With ωB97M-V/SMD//B3LYP-D4, we obtain for the fifth transition state in the aqueous cleavage of the Ti-O bond of Ti(OSiH3)2(OH)-OSiH3 (a cluster model of a silicate of Ti) by H2O2 (keeping its O-O bond) (3 further explicit waters, etchant at 1 mol/L, a path on which the metal first binds the new group; at this point: Ti-O breaks) a Ti-O WBO (bond to leaving group) of 0.10, a partial charge on the central Ti from IAO population analysis of 1.42 e and an intrinsic atomic orbital (IAO) charge of the departing oxygen of -0.86 e.

With ωB97M-V/SMD//B3LYP-D4, we obtain for the third intermediate in the aqueous cleavage of the Ti-O bond of Ti(OH)3-OSi(OH)3 (a cluster model of a silicate of Ti) by H3PO4 (3 further explicit waters, etchant at 1 mol/L, a path on which the metal first binds the new group; at this point: with the bond whole and a new group other than water on the metal) a Ti-O WBO (bond to leaving group) of 0.38, a partial charge on the central Ti from IAO population analysis of 1.49 e and an intrinsic atomic orbital (IAO) charge of the departing oxygen of -0.85 e.